First-principles data

| Crystal | Functional | B0 [GPa] | experimental value |
|---|---|---|---|
| H-phase Ti2CS | DFT-r2SCAN | 189 | bulk modulus = 140 GPa (hexagonal MAX phase, polycrystal, 298 K, sound velocities) |